Pb3GeS3Se (Pmmm, #47)
functional: PBEsol
bulk modulus: 60 GPa

Zn2TiGeO6 (R3, #146)
functional: PBE0+SOC
calculated smallest direct gap: 5.561 eV

Ga4P3As (P3m1, #156), +1% biaxial strain in the (11-20) plane
functional: PBEsol+D3(BJ)
calculated smallest direct gap: 0.961 eV

Zn4SeS2Te (Cm, #8), +3.6% uniaxial strain along [100]
functional: HSE06
lowest optical phonon at the zone centre (negative if imaginary): 55.02 cm⁻¹